Simulation summary

| Formula | Symmetry | Functional | Result |
|---|---|---|---|
| MgIr | C2/m | DFT-r2SCAN | permittivity at 633 nm (ε1) 13; permittivity at 633 nm (ε2) 26 |
| D022 Ni3Ta | - | DFT-r2SCAN | field gradient Vzz (Ta) -0.97 ×10²¹ V/m²; field gradient's asymmetry (Ta) 0.00; quadrupole coupling size (Ta) 74.1 MHz; highest NQR line (Ta) 15.9 MHz |